Simulation summary

Q: What does HSE06 give for a (001)-oriented film of MoCoNi2 (~8 Å thick ({0001} of the parent hexagonal lattice), outermost Co replaced by Ag)?
A: The average DOS within approximately ±0.2 eV of the Fermi level is 0.664 states/eV per atom.

Q: What does r²SCAN give for Nb2Pd(101) surface in I4/mcm (4.0 Å slab)?
A: The electron work function is 4.00 eV.